Compound; Symmetry; Method; Remark; ΔE vs. HCP [meV per atom]
Ag (silver); -; GFN1-xTB (tight binding); -; -6.10
Ti; Fm-3m; LDA; doubtful: it includes the strain energy of another functional's geometry; 51.53